{"compound": "vanadium silicide VSi2", "space_group": "P6_222", "system": "carbon trapped by the silicon vacancy, C with 5 Si and 5 V neighbors", "method": "PBEsol on rescaled r2SCAN geometries", "remark": "not checked against measurements", "binding energy of interstitial C to the vacancy (positive if they attract, without zero-point energy) [eV]": 1.94, "binding energy of interstitial C to the vacancy (positive if they attract, with zero-point energy from r2SCAN) [eV]": 2.00}